{"compound": "Zr(NEtMe)4 adsorbed on Si0.5Ge0.5(100), with OH on each dimer's Si and H on its Ge, on alternate sides of the row", "system": "coverage 0.41 per nm², reacted: ZrC12H33N4 (with H from the surface, on O)", "method": "rev-vdW-DF2//r2SCAN+rVV10", "remark": "not checked against measurements; one random arrangement of the alloy; other products may be lower", "adsorption energy with surface reaction, referenced to the gas-phase molecule (exothermic negative) [eV]": -2.18}
{"compound": "SiMe3Cl adsorbed on fluorinated anatase TiO2(001), with 4.7 terminal F per nm²", "system": "coverage 0.78 per nm², reacted: split into SiC3H9 (on F) and Cl (on Ti), 1 Si-Cl bond opened", "method": "HSE06-D3//r2SCAN+rVV10", "remark": "not checked against measurements; the real surface's reconstruction is left out; other products may be lower", "adsorption energy with surface reaction, referenced to the gas-phase molecule (exothermic negative) [eV]": -0.95}